Simulation summary

Formula & Symmetry & System & Functional & Remark & Ionization potential [eV] \\
\hline
Ba2HoTaO6 & I4/m & (100) surface, 5.9 Å film & PBEsol & - & 3.61 \\
BrF₂GeTl & P2₁/m & sheet, 2 layers thick & rVV10 & - & 5.86 \\
Bi2O2BrI & - & sheet & r2SCAN & doubtful & 6.75 \\
I₆In₂Zr & R3̄ & sheet, 2 layers thick & HISS & - & 6.15 \\
S₂SnZn & Cm & sheet, 1 monolayer & rev-vdW-DF2 & doubtful & 6.03 \\
(110) Pb₃Se₄Sn surface & P4/mmm & 6.1 Å thick layer & HISS & - & 4.78 \\
(010) HfIn₂O₇Si surface & Cm & 13.2 Å thick layer & r2SCAN & - & 7.07 \\
ClSbSe & - & sheet & MS1 & doubtful & 5.92 \\